Computed values

crystal	system	functional	remark	free energy of the pre-reaction complex with respect to the isolated reactants at 25 °C [kJ mol⁻¹]	first transition-state free energy referenced to the reactants at infinite separation (indium–oxygen bond formation, 25 °C) [kJ mol⁻¹]	Gibbs free energy of the intermediate (bond intact, new non-water ligand on the metal) relative to the separated reactants at 25 °C [kJ mol⁻¹]	ΔG(TS2, In–N cleavage + 2 H transfers) vs. separated reactants at 25 °C [kJ mol⁻¹]	relative free energy of the product complex (PC) at 25 °C, with the sum of the isolated reactants set to zero [kJ mol⁻¹]
aqueous cleavage of the In-N bond of InF2(H2O)-NHIn(OH)2(H2O) (a cluster model of InN) by H2O2 (keeping its O-O bond)	3 additional explicit waters, etchant concentration 1 mol/L, via initial coordination of the entering group to the metal	LC-ωPBE-D3(BJ)/SMD//B3LYP-D4	this method missed its lab check; includes the metal's uptake of water; the metal may hold too few waters; forms with a further bridge, which can be much lower, were left out	-41.4	-14.5	-37.1	30.9	-51.2